Formula; System; Theory; Remark; Result
bare Ir(111); ordered monolayer of the carboxylic acid C12H22O2 (R-COOH → RCOO* + ½ H2, R = undec-10-enyl), 4.49 molecules per nm², 2 per cell; BEEF-vdW on rev-vdW-DF2 geometries; not checked against measurements; work function of the unfunctionalized surface 5.72 eV
(01-12) surface of α-AlF3 at its hexacoordinate site; ligand transfer F* + Zn(CH3)2 → CH3* + ZnF(CH3), which hands CH3 to a top Al atom (originally bonded to 6 F), cell area 1.92 nm²; r²SCAN+rVV10; "this method missed its lab check on barriers; a higher saddle may lie on the way; a lower path may exist; a more strongly bound state lies off this path; the barrier may be largely the molecule's release from another site; the saddle may be that of another motion"; effective activation energy Ea,eff (largest uphill climb from any state to a later one, desorption included) 2.17 eV